Computed values

amorphous SiO2 with 2.1 OSiMe3 and 2.1 OH per nm², etch step (*O)3Si(OH) + HF(g) → (*O)3SiF + H2O(g) (HF replacing OH), at the Si that starts bonded to O at 1.60, O at 1.61, O at 1.62 and O at 1.65 Å, whose 1.62 Å bond breaks, 1.45 nm² cell by HSE06-D3(BJ)//r2SCAN+rVV10 with a CCSD(T) cluster correction (remark: r2SCAN+rVV10 missed its lab check on barriers; one patch of a glass that a learned potential made; one site of one small amorphous model) → activation barrier relative to the adsorbed reactants 1.33 eV, transition state energy E_TS referenced to the free reactants 0.88 eV, reverse barrier from the adsorbed products 1.51 eV